| crystal | space group | theory | result |
|---|---|---|---|
| YScAl₂N₄ (yttrium scandium aluminum nitride) | C2/m | DFT (PBEsol) | volume 10.6 Å³ per atom |
| Zr-Ta-Ru-Zn compound Zr₂TaRu₆Zn₃ | Cmmm | DFT (PBEsol) | bulk modulus 215 GPa |